DFT results

Within LAK on r²SCAN geometries, a Ga atom (bonded to 4 O; 2.44 Å from the defect) at interstitial H (charge -1; as a hydroxyl; nearest metals Ga at 2.4 Å, Zn at 2.5 Å, Zn at 2.6 Å, Ga at 2.8 Å and Ga at 3.0 Å) in amorphous In-Ga-Zn-O (In:Ga:Zn = 1:1:4) (remark: such values missed their lab check; a learned potential made the glass; it may ionize in a larger cell; metals trap two of the electrons, and in HSE06 such forms are almost never as stable as charge +1; the sign means little, as η is near 1) is found to have a ⁷¹Ga quadrupole coupling C_Q (eQV_zz/h) of 24.8 MHz.

Within HSE, interstitial Ti diffusion in gallium(III) nitride (path: the lowest for long-range travel within one plane, charge +3) (remark: the supercell may bias an open shell's anisotropy; not checked against measurements) is found to have a strain derivative of the migration barrier for biaxial strain in the (001) plane (tensile positive) of -44 meV/%, a minimum strain derivative of the migration barrier over orientations, uniaxial stress along [100] (tensile strain positive) of -116 meV/% and a highest change in migration barrier per unit tensile strain over all orientations, uniaxial stress along [100] of 66 meV/%.